formula; case; theory; remark; result
aqueous hydrolysis of the silicon–nitrogen bond by H2O in silicon nitride modeled as the Si(OH)3-NHSiH3 cluster; no further explicit waters, etchant at 1 mol/L, direct path with no adduct; DLPNO-CCSD(T)/CBS//B3LYP-D4 plus ωB97M-V/SMD solvation; "this method missed its lab check; ωB97M-V's Si-N barriers are far below those from measured etch rates"; "effective activation Gibbs energy at 25 °C (maximum rise above the lowest preceding minimum, reactants included) 131.4 kJ mol⁻¹; log10(k_Eyring/s⁻¹) per bond at 25 °C in pure water -10.2"
Si–O bond cleavage in Si(OH)3-OSi(NH2)3 (silicon oxynitride cluster model) by H2O in aqueous solution; in pure water, 3 extra waters treated explicitly, associative pathway other than the most favorable one found; LC-ωPBE-D3(BJ)/SMD//B3LYP-D4; this method missed its lab check; effective activation Gibbs energy at 25 °C (maximum rise above the lowest preceding minimum, reactants included) 75.5 kJ mol⁻¹